Compound & Space group & Case & Method & Mean electron effective mass [electron masses] & measured \\
\hline
γ-CuBr & F-43m & -1% biaxial strain in the (111) plane & DFT-r2SCAN & 0.19 & unstrained CuBr (cubic (Td), F-43m): electron mass = 0.25 m_e (single crystal) \\
HfSn3S6Se2 & Cm & - & DFT-PBEsol & 0.39 & - \\
Li4AsH & I41/a & uniaxial [001] strain of -0.75% & DFT-PBEsol & 0.30 & - \\
14H-SiC & - & - & GFN1-xTB (tight binding) & 0.64 & SiC (6H, P63mc): electron mass = 0.61 m_e \\
Mg2GeSnO6 & Cc & +1.5% biaxial strain in the (100) plane, other dimensions held & DFT-PBE & 0.35 & - \\
Ba3Sn2 & P43212 & - & DFT-PBEsol & 0.82 & - \\
MgCd3Se4 & Amm2 & +3% uniaxial strain along [100] & DFT-r2SCAN & 0.13 & - \\
WSSe & - & atomically thin sheet, uniaxial Δa/a0 = +1%, with a the shortest lattice vector & DFT-PBEsol & 0.31 & - \\